Within anisotropic Eliashberg theory in r2SCAN, ZrCuSi₂ (P4/nmm, no. 129) is found to have a superconducting transition temperature from anisotropic Eliashberg theory with the r2SCAN functional of 0.4 K.
Within anisotropic Eliashberg theory in r2SCAN, PtCuSb (F-43m, no. 216) is found to have a superconducting transition temperature from anisotropic Eliashberg theory with the r2SCAN functional of 3.3 K.
Within anisotropic Eliashberg theory in r2SCAN, InTaS₂ (P-6m2, no. 187) is found to have a superconducting transition temperature from anisotropic Eliashberg theory with the r2SCAN functional of 1.6 K.
Within anisotropic Eliashberg theory in r2SCAN, PtGe2 (Pnnm) is found to have a superconducting transition temperature from anisotropic Eliashberg theory with the r2SCAN functional of 0.6 K.